Computed values

* Ni7CuGeSi3 [Pm]: r²SCAN total magnetic moment per atom 0.00 Bohr magnetons per atom
* ordered Sr0.25Ca0.75Sn1.5Ge0.5P2 [R-3m, No. 166]: r²SCAN G 37 GPa, Young's modulus 89 GPa
* Li3Ni3TaO7 [R3, No. 146]: r²SCAN+U+rVV10 total magnetic moment per atom 0.00 Bohr magnetons per atom
* lithium calcium germanate [I-42m, No. 121]: HSE calculated Eg^dir 6.23 eV, calculated SOC-corrected band gap 6.18 eV
* Be9C3N2 [Immm, No. 71], neutral missing N atom (v_{N}): r²SCAN change in net magnetic moment per vacancy 1 Bohr magnetons
* Y2Ni12P7 [P-6, No. 174], (21-31) facet, ISPIN = 1: r²SCAN+rVV10 E_surf 1.81 J/m²
* KLi2VSi4O12 [C2]: HSE calculated Eg^dir 4.73 eV
* Tl3Ag7Zn16Al6Te32 [Cm], no spin: HSEsol mass per unit volume 5.85 g/cm3
* Ag3PbZn2O6 [C2/m, No. 12]: r²SCAN average volume per atom 13.5 A^3/atom
* Sc2Fe3Co [P4332]: r²SCAN formation enthalpy -0.25 eV per atom
* Cd2Zn4(NH2)3F9 [Pmn21]: HSEsol calculated VBM–CBM gap 4.58 eV
* MgPtSc8Te8 [R-3], (2-1-16) surface: RPBE energy of hydrogen adsorption with the revised Perdew–Burke–Ernzerhof (RPBE) functional -0.43 eV
* ordered Cd0.5Zn0.5In2Se2S2 [F-43m, No. 216], (1 0 0) facet: r²SCAN (remark: may be polar) E_surf 0.56 J/m²
* GaSi4C4N [C2, No. 5], (1 0 0) facet: r²SCAN ionization energy 5.21 eV
* Lu2CdSe4 [Pnma, No. 62], neutral missing Se atom (v_{Se}), Se-rich limit: r²SCAN+rVV10 formation enthalpy 3.37 eV
* ZnAu2SiTe4 [I-4]: HSE average volume per atom 29.3 A^3/atom
* scandium molybdate [R-3c, No. 167]: r²SCAN depth of the hole polaron level 1.64 eV, self-trapping energy EST of a hole 0.60 eV
* ordered GaSb0.1P0.9 [Cm, No. 8]: HSE calculated SOC-corrected band gap 1.30 eV
* SrBi4ZnO12 [P21/m, No. 11]: r²SCAN+rVV10 average volume per atom 14.9 A^3/atom
* Co8Ir15Zn9 [P3m1, No. 156]: r²SCAN total magnetic moment per atom 0.65 Bohr magnetons per atom
* β-pentalithium aluminate: DD-r²SCANH smallest vertical gap relative to the band gap Eg, both from DD-r2SCANH 0.03 eV
* GaAl3O6 [P21]: r²SCAN G 148 GPa, Young's modulus 371 GPa
* CsCl-type RbI [Pm-3m]: r²SCAN+rVV10 total magnetic moment per atom 0.00 Bohr magnetons per atom
* Hf3AlSi2 [Cmcm, No. 63]: r²SCAN G 88 GPa, Young's modulus 219 GPa